Simulation summary

compound; symmetry; system; theory; remark; mean electron effective mass [electron masses]
K2PbI4 (potassium lead iodide); Imma; -; BEEF-vdW; -; 0.29
InAl3As2P2; Pm; cell parameters taken from GaAl3As2P2; LAK; doubtful; 0.35
WMo2Se6; P-6m2; +3% biaxial strain in the (0001) plane, other dimensions held; GFN1-xTB (tight binding); doubtful: it relaxed to a cell whose proportions differ from the given one's by over 8%; 0.98
Zn2Cd2S2SeTe; Aem2; -; LAK; -; 0.16